First-principles data

Task: estimate the DFT (r2SCAN) result for orthorhombic Pd1 Pt6 Zn5 (space group Immm).
Answer: E$_{form}$ -0.55 eV/atom

Task: estimate the r²SCAN+rVV10 result for rhombohedral ordered RbMg$_{0.5}$Zn$_{0.5}$Cl$_3$ (space group R-3m).
Answer: E$_{form}$ -2.05 eV/atom

Q: What does r²SCAN+rVV10 give for monoclinic Bi2 K3 Pr1 Se6 (space group C2/m)?
A: The E$_{form}$ is -1.29 eV/atom.

Task: estimate the r²SCAN+U result for tetragonal Cl2 Cr1 F1 In1 (space group P4/mmm).
Answer: E$_{form}$ -1.59 eV/atom

Task: estimate the DFT (r2SCAN) result for Rb2Sc4O7 (space group P-31m).
Answer: E$_{form}$ -3.27 eV/atom

Q: What does DFT (r2SCAN) give for Ta3C2 (space group P-3m1)?
A: The E$_{form}$ is -0.69 eV/atom.

Q: What does DFT (r2SCAN) give for Sc4Cu3Au (space group Pmmm)?
A: The E$_{form}$ is -0.41 eV/atom.

Task: estimate the DFT (r2SCAN) result for tetragonal Ag1 In2 Ni2 (space group P4/mbm).
Answer: E$_{form}$ -0.07 eV/atom

Q: What does r²SCAN+rVV10 give for monoclinic C$_{12}$H$_6$Br$_4$ (space group C2/c)?
A: The E$_{form}$ is 0.07 eV/atom.

Q: What does r²SCAN+rVV10 give for orthorhombic Ta1 Te3 (space group Cmcm)?
A: The E$_{form}$ is -0.33 eV/atom.

Q: What does r²SCAN+rVV10 give for Ni2CuBi4 (space group Cmcm)?
A: The E$_{form}$ is 0.00 eV/atom.

Task: estimate the DFT (r2SCAN) result for rhombohedral Bi1 La2 Mg16 (space group R3m).
Answer: E$_{form}$ -0.12 eV/atom

Task: estimate the DFT (r2SCAN) result for orthorhombic Mg1 Sr1 Zn10 (space group Pmmm).
Answer: E$_{form}$ -0.13 eV/atom

Task: estimate the r²SCAN+rVV10 result for orthorhombic As1 Bi1 Ca1 Cd1 Sr1 (space group Cmc2$_1$).
Answer: E$_{form}$ -1.01 eV/atom

Task: estimate the DFT (r2SCAN) result for tetragonal Au3 In4 Mg1 Sr2 (space group P-4m2).
Answer: E$_{form}$ -0.57 eV/atom

Q: What does DFT (r2SCAN) give for tetragonal Fe4 Mn1 Pd15 (space group P4/mmm)?
A: The E$_{form}$ is -0.20 eV/atom.

Task: estimate the DFT (r2SCAN) result for tetragonal As1 Ba2 Ge3 Pt4 (space group P-4m2).
Answer: E$_{form}$ -0.82 eV/atom

Q: What does DFT (r2SCAN) give for tetragonal As3 Ca2 Rh4 Zr1 (space group P-4m2)?
A: The E$_{form}$ is -0.94 eV/atom.

Q: What does r²SCAN+rVV10 give for trigonal Cl6 Hg1 Ir1 Tl1 (space group P312)?
A: The E$_{form}$ is -0.88 eV/atom.

Task: estimate the r²SCAN+rVV10 result for monoclinic K2 Pu1 Te4 U1 (space group P2/m).
Answer: E$_{form}$ -1.36 eV/atom

Q: What does r²SCAN+U give for monoclinic Mo1 O2 Sn1 (space group P2/c)?
A: The E$_{form}$ is -1.50 eV/atom.

Q: What does DFT (r2SCAN) give for hexagonal ordered Ba$_{0.5}$Sr$_{0.5}$GaGe (space group P6$_3$/mmc)?
A: The E$_{form}$ is -0.64 eV/atom.

Task: estimate the DFT (r2SCAN) result for tetragonal Au2 In1 Tm2 (space group P4/mbm).
Answer: E$_{form}$ -0.94 eV/atom

Task: estimate the DFT (r2SCAN) result for orthorhombic B3 Ir1 W3 (space group Cmcm).
Answer: E$_{form}$ -0.32 eV/atom